Cs5HF4 (space group C2/m) | r2SCAN | theoretical smallest direct gap 3.860 eV
strontium zirconium selenide (SrZrSe$_{3}$) (space group Pnma), uniaxially strained by -0.5% along [001] | HSE06 | theoretical smallest direct gap 0.913 eV